[HSE06 hybrid DFT] Ba₂O₉SrZr₃ (No. 123): calculated direct gap Eg,dir = 5.023 eV